A15 Nb3Bi: calculated and measured properties

Superconducting temperature
- calculated, PBEsol + spin-orbit coupling: 0.34 K
- calculated, isotropic Eliashberg theory in PBEsol: 0.3 K
- calculated, PBEsol + spin-orbit coupling, by Allen and Dynes formula: 0.4 K
- calculated, anisotropic Eliashberg theory in PBEsol: 0.4 K
- calculated, PBEsol + spin-orbit coupling, by McMillan's formula: 0.4 K
- expt.: 3.05 K (β-W type, phase formed at 32 kbar and 900 °C)
- expt.: 4.5 K (A15, highest reported, composition may deviate from 3:1)
- expt.: 3 K (A15)

Lattice constant a
- calculated, r²SCAN: 5.352 Å
- calculated, GGA-PBE: 5.373 Å
- expt.: 5.32 Å (A15)

Band gap
- calculated, SCAN+rVV10: 0.00 eV
- calculated, LDA: 0.00 eV
- calculated, rev-vdW-DF2: 0.00 eV
- calculated, HSE: 0.00 eV
- calculated, r2SCAN+rVV10: 0.00 eV
- calculated, LDA (VWN): 0.00 eV
- calculated, GGA-PBEsol: 0.00 eV
- calculated, HSEsol: 0.00 eV
- calculated, MS1: 0.00 eV
- calculated, GGA-PBE: 0.00 eV
- calculated, r2SCAN+SOC: 0.00 eV
- calculated, PW91: 0.00 eV
- calculated, r²SCAN: 0.00 eV
- calculated, PBEsol+DMFT: 0.00 eV
- expt.: 0 eV (A15, a metal, no gap)